GGA-PBE predicts that rock-salt ScSb (Fm-3m) has an average DOS within approximately ±0.4 eV of the Fermi level of 0.204 states/eV per atom. GGA-PBE gives tetragonal HfZrNb2O8 (I-42m) (remark: doubtful) an average DOS within approximately ±0.4 eV of the Fermi level of 0.512 states/eV per atom. LDA gives orthorhombic ZrPtSi2 (Pmn2_1) an average DOS within approximately ±0.4 eV of the Fermi level of 0.331 states/eV per atom, a VRH shear modulus G of 58.78 GPa and a polycrystalline Young's modulus (Hill) of 159.1 GPa. LDA predicts that monoclinic Zr3NbMoWN6 (Cm) has an average DOS within approximately ±0.4 eV of the Fermi level of 0.311 states/eV per atom. GGA-PBEsol predicts that hcp Cd (P63/mmc) (under +2% of biaxial strain in the (0001) plane) (remark: doubtful) has an average DOS within approximately ±0.4 eV of the Fermi level of 0.330 states/eV per atom. GGA-PBE gives hexagonal Nb4VS8 (P6_3/mmc) (remark: doubtful) an average DOS within approximately ±0.4 eV of the Fermi level of 0.300 states/eV per atom and a spin polarization near the Fermi level of 31.48 %. MS2 gives C replacing N (site 3 of 3) in orthorhombic Hf3Zr2N5 (Immm) (dopant: C, 10%) (remark: doubtful: the k-mesh, or the interpolation on it, may be too coarse) an average DOS within approximately ±0.4 eV of the Fermi level of 0.280 states/eV per atom. optB88-vdW gives LaRh3B2 (P6/mmm) an average DOS within approximately ±0.4 eV of the Fermi level of 0.457 states/eV per atom. GFN1-xTB (tight binding) predicts that P replacing Ge in trigonal GeSi4C (P3m1) (on 1 of 4 sublattice sites) has an average DOS within approximately ±0.4 eV of the Fermi level of 0.355 states/eV per atom. GGA-PBEsol predicts that orthorhombic In2NAs (Pmc2_1) has an average DOS within approximately ±0.4 eV of the Fermi level of 0.083 states/eV per atom. rev-vdW-DF2 predicts that P replacing Se (next to 2 Ge and 1 Sn) in monoclinic SnGeSe4 (P2/m) (on 1 of 16 sublattice sites) has an average DOS within approximately ±0.4 eV of the Fermi level of 0.405 states/eV per atom. RPBE predicts that monoclinic Pd3Ni3Ge2Si (Pm) has an average DOS within approximately ±0.4 eV of the Fermi level of 0.308 states/eV per atom. LDA predicts that B replacing C (site 2 of 3) in rhombohedral Ta4NbC5 (R-3m) (dopant: B, 20%) has an average DOS within approximately ±0.4 eV of the Fermi level of 0.328 states/eV per atom. GGA-PBE predicts that tetragonal TiNiSi2 (P4/mmm) has an average DOS within approximately ±0.4 eV of the Fermi level of 0.505 states/eV per atom. PBE+D3 predicts that Pb4C3Ge (P-4m2) (remark: doubtful: the average over energy may be far from the value at the Fermi level itself, and can even change the other way) has an average DOS within approximately ±0.4 eV of the Fermi level of 0.222 states/eV per atom. vdW-DF gives tetragonal KNb4O5F (P4/mmm) an average DOS within approximately ±0.4 eV of the Fermi level of 0.244 states/eV per atom. GGA-PBEsol gives the neutral B vacancy (site 1 of 3) in monoclinic FeAl2B6 (C2/m) (supercell size: 27 atoms) an average DOS within approximately ±0.4 eV of the Fermi level of 0.306 states/eV per atom, a spin polarization near the Fermi level of -11.28 %, a net spin magnetic moment per cell of 5.295 μB and a highest spin moment of any atom of 1.803 μB. GGA-PBE predicts that Ga replacing Si in orthorhombic TaIrSi (Pnma) (dopant: Ga, 25%) has an average DOS within approximately ±0.4 eV of the Fermi level of 0.408 states/eV per atom. WC predicts that monoclinic MoAlB (C2/c) has an average DOS within approximately ±0.4 eV of the Fermi level of 0.233 states/eV per atom. GGA-PBEsol predicts that monoclinic InBN2 (Cm) has an average DOS within approximately ±0.4 eV of the Fermi level of 0.041 states/eV per atom. r²SCAN predicts that tetragonal NbWC2 (P4/mmm) has an average DOS within approximately ±0.4 eV of the Fermi level of 0.388 states/eV per atom. GGA-PBE gives a neutral S vacancy in spinel FeCr2S4 (Fd-3m) (28-atom cell) an average DOS within approximately ±0.4 eV of the Fermi level of 0.501 states/eV per atom, a spin polarization near the Fermi level of 92.49 %, a net spin magnetic moment per cell of 9.999 μB and a highest spin moment of any atom of 3.020 μB. r2SCAN+rVV10 gives Ba2FeTaO6 (P4/mmm) (remark: not the ground state) an average DOS within approximately ±0.4 eV of the Fermi level of 0.106 states/eV per atom, a spin polarization near the Fermi level of -53.04 % and a highest spin moment of any atom of 3.993 μB. GGA-PBEsol gives an As substitutional in gray antimony (Sb) (on 1 of 32 sublattice sites) (remark: doubtful) an average DOS within approximately ±0.4 eV of the Fermi level of 0.162 states/eV per atom. GFN1-xTB (tight binding) gives a neutral S vacancy (site 8 of 8) in NbW2MoS8 (P3m1) (36-atom cell) an average DOS within approximately ±0.4 eV of the Fermi level of 0.306 states/eV per atom. PW91 gives K substituting for Sr in SrAg5 (P6/mmm) (25% K) an average DOS within approximately ±0.4 eV of the Fermi level of 0.336 states/eV per atom. r²SCAN gives the neutral Al vacancy in monoclinic cobalt monoaluminide (CoAl) (C2/m) (supercell size: 36 atoms) an average DOS within approximately ±0.4 eV of the Fermi level of 0.591 states/eV per atom, a spin polarization near the Fermi level of -31.08 %, a net spin magnetic moment per cell of 16.4 μB and a highest spin moment of any atom of 1.371 μB. r2SCAN+SOC predicts that Sn replacing Sb (site 4 of 5) in monoclinic In2Ga4AsSb5 (Pm) (dopant: Sn, 20%) has an average DOS within approximately ±0.4 eV of the Fermi level of 0.147 states/eV per atom. r²SCAN gives rhombohedral Mg5Au (R32) (remark: doubtful) an average DOS within approximately ±0.4 eV of the Fermi level of 0.316 states/eV per atom. r2SCAN+rVV10 gives Zr substituting for Hf in Hf2Ge (I4/mcm) (25% Zr) an average DOS within approximately ±0.4 eV of the Fermi level of 0.397 states/eV per atom. SCAN predicts that AlB2-type NbB2 (P6/mmm) has an average DOS within approximately ±0.4 eV of the Fermi level of 0.317 states/eV per atom. LDA gives Sn substituting for Si (next to 1 Co and 3 Ni) in CoNi3Si8 (Pmmm) (1 in 16) an average DOS within approximately ±0.4 eV of the Fermi level of 0.234 states/eV per atom.